When PbZn3SSe3 (Pmm2, no. 25) is calculated with PBEsol, the electron effective mass is 0.29 m_e.
We ran vdW-DF-cx on BaPdO3 (C2/m, no. 12) (remark: doubtful) and found that its electron effective mass is 1.02 m_e.
We ran PBEsol on YGe2TaO8 (I-4m2, no. 119) (remark: doubtful) and found that its electron effective mass is 1.53 m_e.
We ran HLE17 on Rb3K3Cd6As5P (P31m, no. 157) (remark: doubtful: the gap is so narrow that the bands may be inverted) and found that its electron effective mass is 0.03 m_e.
We ran HISS on a 2D slab of ordered Zr0.6Ti0.4S2 (C2/m, no. 12) (2-layer slab) (remark: doubtful) and found that its electron effective mass is 0.62 m_e.
When CsInF3 (R-3, no. 148) is calculated with r2SCAN (remark: doubtful), the electron effective mass is 0.70 m_e.
We ran GLLB-SC on ordered Bi2S0.5Se2.5 (Cm, no. 8) and found that its electron effective mass is 0.19 m_e.
We ran r²SCAN+D3(BJ) on Cs2CuAgO2 (Fmmm) and found that its electron effective mass is 0.41 m_e.